r2SCAN predicts that Ni<sub>3</sub>AuGe<sub>6</sub> in R-3m, #166 has a wavelength (dip in reflectance) of 580 nm and a reflectance (dip in reflectance) of 58 %.

r2SCAN predicts that YPd<sub>6</sub>O<sub>8</sub> in Fm-3m, #225 has a wavelength (dip in reflectance) of 500 nm and a reflectance (dip in reflectance) of 27 %.

r2SCAN gives La<sub>2</sub>ZnGe<sub>3</sub> in Pmm2, #25 a wavelength (dip in reflectance) of 480 nm and a reflectance (dip in reflectance) of 43 %.

r2SCAN gives pyrite-type palladium disulfide a wavelength (dip in reflectance) of 660 nm and a reflectance (dip in reflectance) of 12 %.

r2SCAN predicts that NbMnCo<sub>4</sub> in F-43m, #216 has a wavelength (dip in reflectance) of 490 nm and a reflectance (dip in reflectance) of 54 %.

r2SCAN predicts that Mg6Sb2N in Fm-3m has a wavelength (dip in reflectance) of 520 nm and a reflectance (dip in reflectance) of 41 %.

r2SCAN predicts that Ru<sub>4</sub>Al<sub>3</sub>Si in R-3m, #166 has a wavelength (dip in reflectance) of 590 nm and a reflectance (dip in reflectance) of 20 %.

r2SCAN gives CsCl-type LaMg a wavelength (dip in reflectance) of 520 nm and a reflectance (dip in reflectance) of 54 %.

r2SCAN predicts that CrMn<sub>3</sub>Co<sub>4</sub> in I4/mmm, #139 has a wavelength (dip in reflectance) of 510 nm and a reflectance (dip in reflectance) of 51 %.

r2SCAN gives Nb4SnSiC2 in P-6m2 a wavelength (dip in reflectance) of 460 nm and a reflectance (dip in reflectance) of 46 %.

r2SCAN gives Mn2TaAl in Fm-3m a wavelength (dip in reflectance) of 550 nm and a reflectance (dip in reflectance) of 43 %.

r2SCAN gives Y<sub>3</sub>RhPt<sub>2</sub>Ga<sub>2</sub>Sn in Amm2, #38 a wavelength (dip in reflectance) of 710 nm and a reflectance (dip in reflectance) of 40 %.

r2SCAN gives Fe<sub>2</sub>MnSi in Fm-3m, #225 a wavelength (dip in reflectance) of 690 nm and a reflectance (dip in reflectance) of 48 %.

r2SCAN gives Mg<sub>4</sub>Ag<sub>5</sub>In in P4/mmm, #123 a wavelength (dip in reflectance) of 740 nm and a reflectance (dip in reflectance) of 69 %.

r2SCAN gives Pd<sub>2</sub>Cu<sub>3</sub>Ga<sub>8</sub> in Cmmm, #65 a wavelength (dip in reflectance) of 630 nm and a reflectance (dip in reflectance) of 66 %.

r2SCAN predicts that Heusler Ni<sub>2</sub>ZrGa in Fm-3m, #225 has a wavelength (dip in reflectance) of 500 nm and a reflectance (dip in reflectance) of 40 %.

r2SCAN gives Sr<sub>2</sub>Pd<sub>3</sub>GaAl<sub>4</sub> in P-4m2, #115 a wavelength (dip in reflectance) of 700 nm and a reflectance (dip in reflectance) of 68 %.

r2SCAN predicts that Sc<sub>6</sub>RhAl<sub>2</sub> in P-62m, #189 has a wavelength (dip in reflectance) of 430 nm and a reflectance (dip in reflectance) of 39 %.

r2SCAN predicts that MnRuAl2 in P4/mmm has a wavelength (dip in reflectance) of 600 nm and a reflectance (dip in reflectance) of 49 %.

r²SCAN+rVV10 predicts that AuAsTe in Ima2, #46 has a wavelength (dip in reflectance) of 550 nm and a reflectance (dip in reflectance) of 49 %.

r2SCAN predicts that MgAuGe in F-43m, #216 has a wavelength (dip in reflectance) of 510 nm and a reflectance (dip in reflectance) of 20 %.

r2SCAN gives CaRu<sub>4</sub>P<sub>3</sub> in P4/mmm, #123 a wavelength (dip in reflectance) of 560 nm and a reflectance (dip in reflectance) of 39 %.

r2SCAN gives Ba3Pd2Pt7 in R-3m a wavelength (dip in reflectance) of 720 nm and a reflectance (dip in reflectance) of 55 %.

r2SCAN gives Fe<sub>3</sub>Co in Cmmm, #65 a wavelength (dip in reflectance) of 410 nm and a reflectance (dip in reflectance) of 50 %.

r²SCAN+rVV10 predicts that MgBi<sub>2</sub> in C2/m, #12 has a wavelength (dip in reflectance) of 420 nm and a reflectance (dip in reflectance) of 59 %.

r2SCAN predicts that Y<sub>3</sub>Pd<sub>2</sub>Ge<sub>4</sub> in C2/m, #12 has a wavelength (dip in reflectance) of 450 nm and a reflectance (dip in reflectance) of 38 %.

r2SCAN predicts that LaMg5Ag4 in P4/mmm has a wavelength (dip in reflectance) of 560 nm and a reflectance (dip in reflectance) of 74 %.

r2SCAN gives ScRh<sub>2</sub>Sn<sub>2</sub> in Pmmn, #59 a wavelength (dip in reflectance) of 440 nm and a reflectance (dip in reflectance) of 42 %.

r2SCAN gives YAg<sub>2</sub>Zn<sub>9</sub> in R-3m, #166 a wavelength (dip in reflectance) of 670 nm and a reflectance (dip in reflectance) of 59 %.

r2SCAN gives InNbS2 in P-6m2 a wavelength (dip in reflectance) of 620 nm and a reflectance (dip in reflectance) of 36 %.

r2SCAN predicts that BaSrAuGeSi2 in Fmmm has a wavelength (dip in reflectance) of 670 nm and a reflectance (dip in reflectance) of 40 %.

r2SCAN gives Y<sub>2</sub>Zn<sub>2</sub>Ge<sub>3</sub> in Cmcm, #63 a wavelength (dip in reflectance) of 630 nm and a reflectance (dip in reflectance) of 50 %.